MACE-MPA-0 (machine-learned potential) predicts that Pt2V5Ti (#115) has a transverse sound velocity vt of the polycrystalline aggregate of 2.860 km/s and a θD from elastic constants of 392.1 K.